First-principles data

Q: What does HSE06-D3//r2SCAN+rVV10 give for NH₂ adsorbed on an amorphous SiO₂ surface with 2.1 –OTMS and 2.1 OH per nm² (coverage 0.69 per nm², reacted: its N on 1 Si, CH3 came loose from the slab, and in the surface 1 Si-C bond opened) (remark: not checked against measurements; one small patch, and a learned potential made the glass; the surface is metastable, as it has a lower form; other products may be lower)?
A: The adsorption energy with surface reaction, referenced to the gas-phase molecule (exothermic negative) is -0.91 eV.

Q: What does ωB97X-V give for an intermediate in the gas-phase exchange of ligands between MoOCl₄ and AlH₃ to give MoH(O)Cl₃ and AlH₂Cl (singlet, with both the old and the new bonds)?
A: The distance between the Al and Cl atoms that become bonded in the reaction is 2.20 Å and the MBO(Al–Cl) for the bond formed during the reaction is 0.79.

Task: estimate the HISS result for an O vacancy near the interface of monoclinic HfO2(001) on amorphous SiO2 (1.5 Å into the monoclinic HfO2 from interface 1, at a site bonded to 3 Hf) (remark: one site in one model; shallow levels aren't counted).
Answer: most stable charge state for EF at the valence band maximum of monoclinic HfO₂ 2 e and stable q for EF = CBM of monoclinic HfO₂ -1 e

Q: What does LAK give for NiZrP₂ (P4/nmm) (r2SCAN structure)?
A: The Sharvin conductance per unit area through the (001) plane is 0.198 ×10¹⁵ S/m², the Sharvin conductance per unit area through the (100) plane is 0.451 ×10¹⁵ S/m², the Sharvin conductance per unit area through the (110) plane is 0.421 ×10¹⁵ S/m², the Sharvin conductance per unit area through the (101) plane is 0.425 ×10¹⁵ S/m² and the Sharvin conductance per unit area through the (111) plane is 0.410 ×10¹⁵ S/m².

Q: What does RPBE give for the Re_Al defect in fcc Al (remark: the same calculation in PBEsol missed its lab check)?
A: The principal value of the isotropic elastic dipole tensor, P (positive = expansive) is -4.4 eV.

Task: estimate the PBEsol + Boltzmann transport with a constant mean free path result for La3Pd4 (R-3) (r2SCAN structure) (remark: the same calculation in r2SCAN missed its lab check; the mean Hall coefficient's sign depends on the scattering that is assumed; so anisotropic that a polycrystal's value can lie far from the mean).
Answer: weak-field ordinary Hall coefficient at 295 K with the magnetic field along the a axis -1.51 ×10⁻¹⁰ m³/C, 295 K low-field ordinary Hall coefficient (B along c, electrons negative, holes positive) 1.06 ×10⁻¹⁰ m³/C and ordinary Hall coefficient R0 in the weak-field limit at 295 K, averaged over directions (negative for electron-like carriers) -0.655 ×10⁻¹⁰ m³/C

Task: estimate the HSE06 on r2SCAN+rVV10 geometries result for silicon-doped ZrO₂ in the polar Pca2_1 phase, Si on 6.25% of cation sites ((001) film at -3% biaxial strain, one quasi-random Zr30Si2O64 cell, uniform polarization reversal with the polar and spacer layers swapping roles).
Answer: computed E_gap (at the transition state) 5.63 eV

Task: estimate the DD-PBE0 on r2SCAN geometries result for interstitial Cu in a-SiCN:H with 21 at.% H (charge 0, mean over cells) (remark: not checked against measurements; the glass is a bond-switching model; charge or spin leaves the guest in some cells; the guest binds to a flaw of the glass in some cells; may be too low, as a lower state was found).
Answer: migration barrier over 10 Å from the lowest-energy site 1.62 eV

Task: estimate the r2SCAN meta-GGA result for InAs (F-43m) with S on 1.56% of the As sites (2.8×10²⁰ cm⁻³) (periodic array of neutral dopants, at the undoped r2SCAN+rVV10 lattice, no spin-orbit coupling) (remark: the same calculation in HSE06 missed its lab check).
Answer: computed Δ(EC − EV) of the pristine host with the same density n of jellium-compensated electrons -0.004 eV

Task: estimate the PW6B95-D3(BJ)//ωB97X-D3(BJ) result for the homogeneous gas-phase ligand-transfer reaction [Ni(allyl)(Cp)] + SiH₂Cl₂ → [NiH(Cp)] + SiHCl₂CH₂CHCH₂ (remark: not checked against measurements).
Answer: ΔrH(298 K) 81.4 kJ/mol

Task: estimate the rev-vdW-DF2 result for CuCl adsorbed on Cu(111).
Answer: minimum Cu-Cu bond length between adsorbate and surface 2.38 Å, minimum bond length from adsorbed-species chlorine to surface copper 2.40 Å and d(Cu–Cl) in the adsorbate 2.21 Å

Q: What does r2SCAN meta-GGA give for an O atom (bonded to 1 In and 2 Ga; 2.97 Å from the defect) at interstitial H (charge +1; as a hydroxyl; nearest metals Ga at 2.4 Å, Ga at 2.7 Å, In at 2.8 Å, Ga at 3.1 Å and Ga at 3.4 Å) in a-InGaZnO (In:Ga:Zn = 3:2:1) (remark: not checked against measurements; a learned potential made the glass; without the cell's charged background, about 0.2 eV higher per unit of positive charge; with the core hole its sign may differ)?
A: The O 1s XPS binding energy shift (initial-state approximation) referenced to the mean of all O sites in the defect-free film is 0.98 eV and the initial-state O 1s core-level shift (CLS) from the same atom's binding energy in the pristine structure is 0.04 eV.